First-principles data

reaction Ru(acac)2(CO)2* → Ru(acac)(CO)2* + acac* on Ru(0001), acac: acetylacetonate
functional: rev-vdW-DF2
remark: DFT didn't follow the whole path
Ru-O bond length in the transition state (breaking bond): 2.09 Å
absolute value of the transition-state imaginary frequency, frozen slab: 131 1/cm
net QTAIM charge on the adsorbate in the transition state: -1.02 e
ZPVE correction to the forward barrier height: 0.00 eV